{"compound": "MgRuO₄", "system": "(001) film, film thickness ca. 8 Å, Miller indices {101} referred to the underlying tetragonal lattice", "method": "HSE06", "remark": "doubtful", "calculated smallest direct gap [eV]": 0.544}
{"compound": "Na₂B₂Se₇", "space_group": "P1̄", "system": "neutral B monovacancy, 44-atom supercell, elemental reference states", "method": "PBEsol", "defect formation energy [eV]": 1.9}
{"compound": "magnesium silicide (Mg₂Si)", "space_group": "P6̄2m", "system": "neutral Mg antisite on the Si site (site 1 of 2), Mg-rich case, periodic cell with 54 atoms", "method": "r²SCAN", "defect formation energy [eV]": 1.9}
{"compound": "Sc₃Co₂Pd", "space_group": "P4/mmm", "system": "(110) surface plane, 6.7 Å thick layer", "method": "HSE06", "remark": "doubtful", "work function [eV]": 3.9}
{"compound": "Ga3AlP4", "space_group": "C2221", "system": "In substituting for Ga (site 1 of 2), 1 in 12", "method": "PBE0", "calculated widest gap near the Fermi level [eV]": 2.941, "calculated gap between filled and empty levels [eV]": 2.941}
{"compound": "SnGe₃O₈", "space_group": "P2/m", "system": "Ga atom occupying a Sn lattice site, 1/4 substitution", "method": "r²SCAN", "substitution energy [eV]": 0.9}
{"compound": "WAl4", "space_group": "P1", "system": "Cu substituting for Al (site 5 of 7), 1 in 24", "method": "HSE06", "density of states within about 0.4 eV of the Fermi level [states/eV per atom]": 0.225}
{"compound": "Ba2SbSnP", "space_group": "P21/m", "method": "PET-OMat-S (machine-learned potential)", "remark": "doubtful: it relaxed to a cell whose proportions differ from the given one's by over 8%", "energy of formation [eV/atom]": -0.8}